{"formula": "Zr2PbSrO6", "sg": "P4/mmm", "xc": "SevenNet-0 (machine-learned potential)", "average volume per atom [A^3/atom]": 14.8}
{"formula": "ordered Ga0.5Al0.5N", "sg": "P3m1", "case": "P = 12 GPa", "xc": "PET-OMAD-S (machine-learned potential)", "average volume per atom [A^3/atom]": 10.3}
{"formula": "Nb2YLaO8", "sg": "C2", "case": "under +6.75% shear between [100] and [010]", "xc": "MACE-MPA-0 (machine-learned potential)", "E_strain [meV atom⁻¹]": 6.826, "shear stress τ [GPa]": 2.326}
{"formula": "GaAlO3", "sg": "Cm", "case": "+1.6% uniaxial strain along [001]", "xc": "PET-OMat-S+D3(BJ) (machine-learned potential)", "average volume per atom [A^3/atom]": 10.2}
{"formula": "Al4Cu", "sg": "Ccce", "case": "P = 10 GPa", "xc": "DFT-PBEsol", "longest Al–X distance (X = first-shell neighbor) [Å]": 2.978, "relative volume change [%]": -9.394}
{"formula": "cristobalite-type boron phosphate", "xc": "MS2", "electron effective mass m* [mₑ]": 0.55}
{"formula": "ordered Hf0.5Zr0.5GeO4", "sg": "C222", "xc": "DFT-r2SCAN", "remark": "doubtful: it includes the strain energy of another functional's geometry", "ΔHf [eV/atom]": -2.65}
{"formula": "wurtzite magnesia", "case": "(10-10) biaxial strain, ε = +1%", "xc": "r²SCAN+D3(BJ)", "E_strain [meV atom⁻¹]": 0.870, "mean in-plane stress σ∥ (positive = tensile) [GPa]": 1.520}